First-principles data

## CrB-type YGe
DFT-HSE06 results
transverse elastic wave velocity in the polycrystal: 3.203 km s⁻¹
Debye temperature derived from elastic moduli: 372.5 K

## C12H18Cd2Cl4N6Se2 in P-1, no. 2
PET-OMat-S+D3(BJ) (machine-learned potential) results
remark: without LO-TO splitting
ω_max(Γ): 3362 1/cm

## NaBiW2Se8 (sodium bismuth tungsten selenide) in C2/m, no. 12
DFT-PBEsol results
remark: doubtful: the gap is so narrow that the bands may be crossed or inverted
calculated direct band gap: 0.107 eV

## Ca4Al4P4CN3 in I4mm, no. 107, lattice parameters set to Ca4Fe4P4CN3 values
DFT-HSE06 results
mean density of states in a window of roughly ±0.4 eV centred on E_F: 0.207 states/eV per atom